First-principles data

Within RPBE, the N_B defect in h-boron nitride (space group No. 194) (charge state +2, D3h symmetry, experimental lattice parameters) is found to have a mean distance from N to 3 N neighbours (for the defect's N) of 1.353 Å.